DFT results

amorphous InGaZnO4 of low density (5.53 g/cm³), In atom (bonded to 5 O at 2.01 to 2.20 Å), defect-free, quenched sample 4; LAK on r²SCAN geometries (remark: such values missed their lab check, which had only other elements; a learned potential made the glass); C_Q(¹¹⁵In): -137 MHz